MgHfCoIr in F-43m; r2SCAN meta-GGA; C11: 226 GPa; C12: 118 GPa; C44: 85.7 GPa
orthorhombic Sc4P3Se in Cmmm; r2SCAN meta-GGA; C44: 58.1 GPa; C55: 94.3 GPa; C66: 58.2 GPa